Computed values

DFT (PBEsol) predicts that Ca2Pb2Te3S (I4/mmm) has an average volume per atom of 30.7 Å3/atom.

r2SCAN meta-GGA predicts that LaYBi (#129) has an average volume per atom of 32.8 Å3/atom.

PET-OMAD-S (machine-learned potential) gives Ti3MoCu2 (P4/mmm) an average volume per atom of 14.5 Å3/atom.

PET-OMAD-S (machine-learned potential) predicts that Sc2Pt11AuIn2 (#139) has an average volume per atom of 15.8 Å3/atom.

r2SCAN meta-GGA gives SrBeAsH (#156) an average volume per atom of 16.3 Å3/atom.

r2SCAN meta-GGA predicts that V2PdNi (Cmmm) has an average volume per atom of 12.7 Å3/atom.

PET-MAD-S 1.6 (machine-learned potential) predicts that PbGeSn4S4TeSe (#8) has an average volume per atom of 28.0 Å3/atom.

r2SCAN+D3(BJ) predicts that Mg6Pt5Ag (#10) has an average volume per atom of 15.5 Å3/atom.